Calculated properties

## amorphous In-Zn-O with In:Zn = 1:2, O atom (bonded to 2 In and 2 Zn; 3.43 Å from the defect) at an O vacancy (charge +2; the missing O was bonded to 2 In and 1 Zn; nearest metals In at 2.1 Å, Zn at 2.2 Å, In at 2.3 Å, Zn at 2.6 Å and Zn at 3.2 Å)
HSE06 on r²SCAN geometries results
remark: such values missed their lab check; a learned potential made the glass
quadrupole coupling C_Q of ¹⁷O: 1.00 MHz

## amorphous Ga-Zn oxide (Ga:Zn = 1:1), O atom (bonded to 1 Ga and 2 Zn; 3.93 Å from the defect) at an O vacancy (charge +2; the missing O was bonded to 2 Ga and 1 Zn; nearest metals Ga at 2.0 Å, Ga at 2.1 Å, Zn at 2.1 Å, Ga at 2.2 Å and Ga at 3.2 Å)
LAK on r²SCAN geometries results
remark: such values missed their lab check; a learned potential made the glass; includes a lasting rearrangement of the glass
quadrupole coupling C_Q of ¹⁷O: 5.17 MHz

## amorphous In-Zn oxide (In:Zn = 1:1), O atom (bonded to 1 In and 3 Zn; 3.75 Å from the defect) at interstitial H (charge +1; as a hydroxyl; nearest metals Zn at 2.5 Å, Zn at 2.6 Å, Zn at 2.6 Å, In at 2.6 Å and In at 2.8 Å)
HSE06 on r²SCAN geometries results
remark: such values missed their lab check; a learned potential made the glass; the sign means little, as η is near 1
quadrupole coupling C_Q of ¹⁷O: 1.85 MHz

## amorphous Ga-Zn-O with Ga:Zn = 2:1, O atom (bonded to 2 Ga and 1 Zn; 3.41 Å from the defect) at an O vacancy (charge 0; the missing O was bonded to 3 Ga; nearest metals Ga at 1.4 Å, Ga at 1.9 Å, Ga at 2.7 Å, Zn at 3.2 Å and Ga at 3.5 Å)
LAK on r²SCAN geometries results
remark: such values missed their lab check; a learned potential made the glass
quadrupole coupling C_Q of ¹⁷O: 4.67 MHz

## amorphous In2O3, O atom (bonded to 4 In; 3.12 Å from the defect) at interstitial H (charge +1; as a hydroxyl; nearest metals In at 2.4 Å, In at 2.4 Å, In at 2.5 Å, In at 2.7 Å and In at 3.5 Å)
LAK on r²SCAN geometries results
remark: such values missed their lab check; a learned potential made the glass; the structure isn't a minimum in HSE06; the sign means little, as η is near 1
quadrupole coupling C_Q of ¹⁷O: 1.30 MHz

## non-crystalline InGaZnO4 formed by cooling at 270 kelvin per picosecond, O atom (bonded to 2 In, 1 Ga and 1 Zn; 2.72 Å from the defect) at two interstitial H from a split H2 (charge 0; as one H on metal and a hydroxyl; the metals nearest to either H are Zn at 1.7 Å, In at 2.1 Å, Zn at 2.5 Å, Zn at 2.5 Å and In at 2.7 Å)
HSE06 on r²SCAN geometries results
remark: such values missed their lab check; a learned potential made the glass
quadrupole coupling C_Q of ¹⁷O: -1.45 MHz

## amorphous In-Ga oxide (In:Ga = 3:1), O atom (bonded to 2 In and 2 Ga; 2.70 Å from the defect) at interstitial H (charge -1; as H on metal; nearest metals Ga at 1.6 Å, Ga at 2.9 Å, In at 2.9 Å, In at 3.0 Å and Ga at 3.2 Å)
LAK on r²SCAN geometries results
remark: such values missed their lab check; a learned potential made the glass; usually not the lowest form at this charge
quadrupole coupling C_Q of ¹⁷O: -2.76 MHz

## amorphous In-Zn-O with In:Zn = 1:3, O atom (bonded to 4 Zn at 1.99 to 2.17 Å), defect-free, melt-quenched sample 5
r2SCAN results
remark: such values missed their lab check; a learned potential made the glass
quadrupole coupling C_Q of ¹⁷O: -2.76 MHz
field-gradient asymmetry η: 0.58